We ran PBEsol on the (010) ordered CdS₀.₅Te₀.₅ surface in Pmc2₁, No. 26 (15.0-Å-thick slab) and found that its electron affinity is 4.5 eV.
When a neutral Se interstitial (Seᵢ) in Cd₃Se₂Te in I4̄m2, No. 119 (supercell of 30 atoms) is calculated with r²SCAN, the calculated largest Eg near the Fermi energy is 0.990 eV and the calculated E_gap (HOMO-LUMO) is 0.990 eV.